DFT results

Task: estimate the r2SCAN+rVV10 result for a shorted capacitor of wurtzite ZnO (0001) between N-ended TaN(111) electrodes (8 cation planes thick, rock-salt TaN strained to fit the film, abrupt single-domain model, at the interface that the polarization points away from) (remark: not checked against measurements; an electrode reconstructed).
Answer: areal density of O(film)–Ta(electrode) contacts 11.1 per nm², shortest O(film)–Ta(electrode) distance 2.22 Å, average contact length d_avg from oxygen in the film to tantalum in the electrode 2.22 Å, areal density of Zn(film)–Ta(electrode) contacts 33.3 per nm², shortest Zn(film)–Ta(electrode) distance 3.43 Å and average contact length d_avg from zinc in the film to tantalum in the electrode 3.43 Å

Q: What does r2SCAN+rVV10 give for an MFM capacitor at V = 0 (film: Pca21 ZrO2 (001), both electrodes: Ta (110)) (8 cation planes thick, bcc Ta strained to fit the film, abrupt single-domain model, polarization counted from cubic fluorite, at the interface that the polarization points away from) (remark: not checked against measurements)?
A: The areal density of O(film)–Ta(electrode) contacts is 22.5 per nm², the shortest O(film)–Ta(electrode) distance is 2.12 Å, the average contact length d_avg from oxygen in the film to tantalum in the electrode is 2.20 Å, the areal density of Zr(film)–Ta(electrode) contacts is 28.8 per nm², the shortest Zr(film)–Ta(electrode) distance is 2.94 Å and the average contact length d_avg from zirconium in the film to tantalum in the electrode is 3.58 Å.